{"formula": "one additional Al atom in an amorphous borosilicate network with four B atoms per 15 Si atoms", "case": "net charge +1, Fermi energy at midgap, cell average over ground-state sites", "xc": "r2SCAN", "remark": "not checked against measurements; the glass is a bond-switching model", "formation energy in the Al-rich limit (bulk Al reference) [eV]": 1.34, "solution energy relative to a free Al atom [eV]": -2.24}
{"formula": "hydrogenated amorphous silicon (a-Si:H) containing 10% hydrogen (H12Si108 supercell)", "case": "one NO molecule, at the minimum-energy site of one simulation cell, centre 2.53 Å from the closest atom of the guest-free glass, closest contact N···Si = 2.02 Å", "xc": "r2SCAN on r2SCAN+rVV10 geometries", "remark": "not checked against measurements; a learned potential made the glass; the search can miss sites where the gas takes an electron or reacts; for the intact gas, which may also react with the glass; the gas is partly an ion, which semilocal DFT favours", "gas insertion energy E_ins (w.r.t. the free gas, negative for binding) [eV]": 0.03}
{"formula": "an extra Ta atom in amorphous TiN", "case": "relaxed from the largest voids, mean over sites", "xc": "PBEsol on r2SCAN geometries", "remark": "not checked against measurements; a learned potential made the glass", "formation energy in the Ta-rich limit (bulk Ta reference) [eV]": -0.58}
{"formula": "pentatitanium trisilicide", "sg": "P63/mcm", "case": "Li_Si, Δμ_i ≤ 0 and vacancy E_f ≥ 0 as the only bounds on the rich limits, no limits from other compounds", "xc": "r2SCAN", "remark": "not checked against measurements", "Li impurity formation energy in the Ti-rich limit, referenced to bulk Li [eV]": 1.43, "Li impurity formation energy in the Si-rich limit, referenced to bulk Li [eV]": 3.60}